We ran HSE06 on trigonal MgAcReO6 [#149] (remark: doubtful: it includes the strain energy of another functional's geometry) and found that its formation energy from the elements is -2.41 eV per atom. We ran r2SCAN+SOC on Sc10Sb3As5Se2 [Pm] (remark: doubtful: it includes the strain energy of another functional's geometry) and found that its alloy formation enthalpy from the I4/m parent compounds Sc5Sb4Se and Sc5As4Se is 27.14 meV atom⁻¹. When A15 Nb3Pt [Pm-3n] is calculated with OFR2, the DOS within ~0.4 eV of E_F is 1.115 states/eV per atom. When tetragonal FePd2Zn [#123] is calculated with PBEsol, the magnetic moment per atom is 0.83 μ_B/atom. When a (11-20) slab of rhombohedral Ga2Al2BAs5 [#160] (7.8 Å thick layer) is calculated with HSE06, the mean distance to the closest neighbouring atom is 2.317 Å, the extent of the slab's atomic coordinates along the surface normal is 6.600 Å and the shortest interatomic distance d_min is 2.029 Å. When Nb replacing vanadium (Nb_V) (site 1 of 2) in tetragonal V5RuGa2 [#115] (on 1 of 20 sublattice sites) is calculated with r2SCAN, the DOS within ~0.4 eV of E_F is 0.959 states/eV per atom. We ran PBEsol on neutral Ir on the Y site (Ir_Y) in cubic Y4Ir7Ge6 [#229] (supercell size: 34 atoms, reference: pure elements) and found that its formation energy E_f is 4.26 eV. We ran BEEF-vdW on a neutral Hg vacancy (V_Hg) in tetragonal Tl2HgSiSe4 [#121] (supercell size: 32 atoms, reference: pure elements) (remark: doubtful: it includes the strain energy of another functional's geometry) and found that its formation energy E_f is 1.55 eV.